Calculated properties

* RuCu2Al4 in I4/mmm: MS1 near-Fermi-level density of states (DOS, window half-width ≈ 0.2 eV) 0.473 states/eV per atom